First-principles data

LaYO3 (space group P3m1), at 3 GPa by WC => electron band mass 1.00 mₑ
wurtzite AlN (space group P63mc) by PBE0 => computed smallest direct gap 6.425 eV; vs experimental value: band gap = 6.2 eV (2H, 300 K)